1. Cu4CrFeSi2Se8 (#38): GGA-PBEsol net spin moment 0.5 μB per atom